According to r2SCAN, Sr3Ni2Sn4 [#12] has a permittivity at 633 nm (ε1) of 1.9 and a permittivity at 633 nm (ε2) of 13.

At the r2SCAN level, Mg2PdPt [#139] shows a permittivity at 633 nm (ε1) of -12 and a permittivity at 633 nm (ε2) of 13.